Simulation summary

Formula  Symmetry  Method  States at the Fermi level [per eV per atom]
Ca4MgZnIn2  R-3m  DFT-r2SCAN  0.43
Ti5Al3  Cmmm  DFT-r2SCAN  0.69
LaNi4Ge2  I4/mcm  DFT-r2SCAN  0.55
Na3Pd3In2  P-62m  DFT-r2SCAN  0.39
La2Ni2Zn  Cmmm  DFT-r2SCAN  0.77
Ca2Ag3GaGe4  P-4m2  DFT-r2SCAN  0.25
Ni5PdPt6  Cmmm  DFT-r2SCAN  0.89
Tb3Mn3Ga2Si  P-62m  DFT-r2SCAN  0.46
Ti2O3F  Pmn21  r²SCAN+U  0.24
La4GaSeS2  P2/m  r²SCAN+rVV10  0.50
BaLaZn4  Imm2  DFT-r2SCAN  0.73
LuThPt2  Amm2  DFT-r2SCAN  0.71